{"formula": "monoclinic Li₃Ni₄Al₃O₁₀", "sg": "Pm, monoclinic", "xc": "r2SCAN+U", "crystal density [g/cc]": 4.77, "energy relative to the most stable decomposition products [meV atom⁻¹]": 48}
{"formula": "L10 MnAl", "xc": "r2SCAN meta-GGA", "crystal density [g/cc]": 4.90, "energy relative to the most stable decomposition products [meV atom⁻¹]": -66, "cohesion energy [eV per atom]": 3.73, "total DOS at the Fermi energy [per eV per atom]": 0.36, "experimental value": "MnAl (τ (L1_0), P4/mmm): density 5.2 g/cm³"}
{"formula": "monoclinic EuCl₂·2H₂O", "sg": "C2/m, monoclinic", "xc": "r2SCAN+D3", "crystal density [g/cc]": 2.96, "energy relative to the most stable decomposition products [meV atom⁻¹]": 32}
{"formula": "tetragonal FeGa₂Se₄", "sg": "I4̄, tetragonal", "xc": "r2SCAN+rVV10", "crystal density [g/cc]": 5.07, "energy relative to the most stable decomposition products [meV atom⁻¹]": 14, "cohesion energy [eV per atom]": 3.71}